Calculated properties

Compound, Space group, System, Theory, Remark, Result
the reaction Ti(C6H6)* → Ti(cyclo[CCHCHCHCHCH])* + H* on Al-terminated γ-TiAl(110), -, -, rev-vdW-DF2, this method missed its lab check, activation barrier from the adsorbed reactant 1.83 eV
post-reaction complex of the ligand exchange SnCl4 + AlI3 → SnCl3I + AlClI2 in the gas phase, -, spin-zero state, PW6B95-D3(BJ)//ωB97X-D3(BJ), not checked against measurements, enthalpy at 298 K relative to the separated reactants -80.2 kJ/mol
fluorinated m-ZrO2(-111) with 18.0 F/nm², -, "reaction Zr(OCH3)* + F* + CH3OH(g) → Zr(OCH3)2* + HF(g) at a top Zr atom (originally bonded to already come out onto the surface, 6.4 Å from its site, and has 6 F), reconstructed surface, 1.33 nm² cell", ωB97M-V//r2SCAN+rVV10, "not checked against measurements; includes a rearrangement of the surface; the surface has many rebuilt forms, and lower ones may exist; the surface is metastable, as it has a lower form", reaction energy of the ligand's uptake -0.09 eV
amorphous InGaZnO4 with a low mass density of 5.53 g cm⁻³, -, "O atom (bonded to 1 In and 2 Ga; 3.68 Å from the defect) at interstitial H (charge -1; as a hydroxyl; nearest metals Zn at 2.5 Å, Ga at 2.6 Å, In at 2.7 Å, Zn at 2.8 Å and Ga at 3.0 Å)", HSE06 on r2SCAN geometries, "such values missed their lab check; a learned potential made the glass; the structure isn't a minimum in HSE06; metals trap two of the electrons, and in HSE06 such forms are almost never as stable as charge +1; includes a lasting rearrangement of the glass", quadrupole coupling C_Q of ¹⁷O 5.29 MHz
"methylated amorphous SiO2 (a model of SiOCH), with 2.8 Si-CH3 and 1.4 OH per nm²", -, "reaction OH* + Hacac → acac* + H2O (Hacac = acetylacetone (enol)), 1.45 nm² cell", optB88-vdW//r2SCAN+rVV10, r2SCAN+rVV10 missed its lab check on barriers; a higher saddle may lie on the way; a lower path may exist; one patch of a glass that a learned potential made; the slab may have a lower form, activation barrier (from the adsorbed state) 1.38 eV; transition-state energy (relative to the separated reactants) 0.37 eV
In-Zn-O in the amorphous phase (In:Zn at. ratio 1:3), -, "13 non-hydroxyl O atoms (those within 4 Å of the defect) at interstitial H (charge +1; as a hydroxyl; nearest metals Zn at 2.4 Å, Zn at 2.5 Å, Zn at 2.5 Å, Zn at 2.5 Å and In at 2.6 Å)", DFT (r2SCAN), "not checked against measurements; a learned potential made the glass; without the cell's charged background, about 0.2 eV higher per unit of positive charge", mean initial-state O 1s binding-energy shift (relative to the same atoms without the defect) 0.07 eV
gaseous MoCl5(NHMe2)⁻, -, "triplet, anion of: pentachloro(dimethylamine)molybdenum", ωB97X-D3(BJ), -, largest Cl-Mo-N angle 173 degrees
cyclo[C(CH2CH3)CH2CH2CH2CH] adsorbed on Ru/Si-terminated CsCl-type RuSi(110), -, -, detailed balance with unit sticking on rev-vdW-DF2, this method missed its lab check on binding energies, log10 of the desorption rate constant in s⁻¹ (200 °C) 8.7; log10 of the desorption rate constant in s⁻¹ (300 °C) 10.3; log10 of the desorption rate constant in s⁻¹ (400 °C) 11.4
clean (111) surface of copper, -, "(cyclopentadienyl)tris(dimethylamido)hafnium adsorbed on a full inhibitor layer of methanethiol (bound by MeSH → CH3S* + ½ H2; 6.1 per nm²), less one molecule per cell,, 1.48 nm² periodic slab, gas held at 10 Pa", transition-state theory on optB88-vdW//r2SCAN+rVV10, not checked against measurements; with estimated vibrations, "log10 of the equilibrium fractional coverage by the intact molecule, ignoring reactions (250 °C) -5.8"
first intermediate in the aqueous cleavage of the Si-N bond of Si(NH2)3-NHBH2 (a cluster model of SiBN) by water, -, "3 further explicit waters, in pure water, associative path; at this point: adduct", ωB97M-V/SMD//B3LYP-D4, -, Si-N Wiberg bond order (bond to the leaving group) 0.59; intrinsic atomic orbital charge on the central Si 1.74 e; intrinsic atomic orbital charge on the leaving N -0.92 e; Si-O Wiberg bond order (new bond) 0.68
Ru(cyclo[CCHCHCHCHCH])(chd)* → Ru(chd)* + cyclo[CCHCHCHCHCH]* on Ru(10-15), -, "chd: 1,3-cyclohexadiene", RPBE//rev-vdW-DF2, this method puts whole depositions too far uphill, reaction energy (each species adsorbed separately) -0.25 eV
gas-phase reaction InBr3(py) → InBr3 + pyridine, -, py: pyridine, a collision-limit estimate on ωB97M(2)//PBE0-D3(BJ), not checked against measurements, log10 of an upper bound on the high-pressure rate constant in s⁻¹ (200 °C) 3.4; log10 of an upper bound on the high-pressure rate constant in s⁻¹ (300 °C) 6.0; log10 of an upper bound on the high-pressure rate constant in s⁻¹ (400 °C) 7.8
"aqueous cleavage of the In-O bond of In(OH)2(H2O)-OZn(OH)(H2O)2 (a cluster model of an oxide of In, Ga, Zn or Sn, such as IGZO or ITO) by F⁻", -, "1 M etchant, 3 more waters treated explicitly, bond from the metal to the incoming group forms first", ωB97M-V/C-PCM//B3LYP-D4, "this method missed its lab check; the metal has fewer neighbors than in many solids, so may react far more easily than its film; the metal may hold too few waters; ωB97M-V's barriers on metals are below measured ones; forms with a further bridge, which can be much lower, were left out", "Gibbs energy barrier at 25 °C (largest rise from the reactants or any minimum reached first) 37.5 kJ/mol; log10 of the Eyring rate per bond in s⁻¹ (25 °C, 1 mol/L of etchant) 6.2"
gaseous MgH2, -, name: magnesium dihydride, binary-encounter-Bethe (BEB) theory on Hartree-Fock orbitals with an ωB97M-V threshold, not checked against measurements, "electron-impact ionization rate coefficient (Maxwellian electrons, kT = 2 eV) 2.8e-16 m³/s; electron-impact ionization rate coefficient (Maxwellian electrons, kT = 3 eV) 2e-15 m³/s; electron-impact ionization rate coefficient (Maxwellian electrons, kT = 5 eV) 1.1e-14 m³/s; electron-impact ionization rate coefficient (Maxwellian electrons, kT = 10 eV) 4.4e-14 m³/s"
gaseous MgClBr, -, name: bromochloromagnesium, r2SCAN-D4//ωB97X-D3(BJ), not checked against measurements, adiabatic ionization energy 10.45 eV; vertical electron affinity 0.56 eV; adiabatic electron affinity 1.21 eV; anion vertical detachment energy 1.94 eV
formation of the OsF3⁺/F⁻ ion pair in electron collisions with free OsF4 molecules, -, -, B2GP-PLYP-D3(BJ)//ωB97X-D3(BJ), not checked against measurements; a ground state's spin is unsure, thermochemical threshold energy at 0 K 10.55 eV
gas-phase reaction Ta(tBu)Cl4 → TaCl4 + tBu, -, -, r2SCAN-D4//PBE0-D3(BJ), -, bond dissociation enthalpy at 298 K 158.6 kJ/mol
Al3Pt2, "P-3m1, No. 164", substitutional N (N_Pt) in the off-centre configuration, DFT (r2SCAN), not checked against measurements, "formation energy relative to that of N's most stable site (extreme Pt-rich limit, where a native defect costs no energy) 0.49 eV; formation energy relative to that of N's most stable site (extreme Al-rich limit, where a native defect costs no energy) 0.00 eV; formation energy relative to that of N's most stable site (chemical potentials midway between their two extremes) 0.00 eV"
B20-type rhodium germanide, -, crystal structure from r2SCAN, LAK, -, product ρλ of resistivity and mean free path (constant mean free path) 62.3 ×10⁻¹⁶ Ω m²
an isolated pair of neutral Mg and Ca atoms, -, "lowest electronic state found, head-on collision, by centre-of-mass energy", scalar-relativistic LDA, not checked against measurements, distance of closest approach (at 1 eV) 2.550 Å; distance of closest approach (at 3 eV) 2.098 Å; distance of closest approach (at 10 eV) 1.569 Å; distance of closest approach (at 30 eV) 1.238 Å; distance of closest approach (at 100 eV) 0.904 Å; distance of closest approach (at 300 eV) 0.625 Å
the aqueous reaction H2O + SiH2(GeH3)2 → SiH2(OH)(GeH3) + GeH4, -, "undissociated molecules at 1 mol/L in pure water, no explicit solvent", ωB97M-V/C-PCM//B3LYP-D4, checked against only a few measurements, Gibbs energy of reaction at 25 °C -63.8 kJ/mol
Al2Pd, "Fm-3m, No. 225", "single-crystalline, specularity parameter p = 0, average over crystal orientations", r2SCAN + a Boltzmann size-effect model, not checked against measurements; its bulk resistivity comes from a calculation that missed its lab check, square-wire resistivity at 295 K (5 nm wide) 21.5 μΩ cm; square-wire resistivity at 295 K (10 nm wide) 13.8 μΩ cm; square-wire resistivity at 295 K (20 nm wide) 9.92 μΩ cm; square-wire resistivity at 295 K (50 nm wide) 7.63 μΩ cm
"In-Ga-Zn oxide (amorphous, 3:1:1 metal atomic ratio)", -, "Ga atom (bonded to 4 O; 2.57 Å from the defect) at interstitial H (charge +1; as a hydroxyl; nearest metals In at 2.5 Å, Ga at 2.6 Å, In at 2.7 Å, In at 2.7 Å and In at 2.8 Å)", DFT (r2SCAN), such values missed their lab check; a learned potential made the glass, quadrupole coupling C_Q of ⁷¹Ga -12.1 MHz; field-gradient asymmetry η 0.33
a-Al2O3 with a surface OH coverage of 7.2 per nm², -, "pyridine adsorbed, 1.11 nm² supercell", transition-state theory on ωB97M-V//r2SCAN+rVV10, not checked against measurements; includes a surface proton's move; one patch of a glass that a learned potential made; the slab has a lower form, Arrhenius activation energy of molecular desorption (250 °C) 1.35 eV; log10 of the rate constant of molecular desorption in s⁻¹ (150 °C) 1.0; log10 of the rate constant of molecular desorption in s⁻¹ (250 °C) 4.1; log10 of the rate constant of molecular desorption in s⁻¹ (350 °C) 6.2; log10 of the rate constant of molecular desorption in s⁻¹ (450 °C) 7.6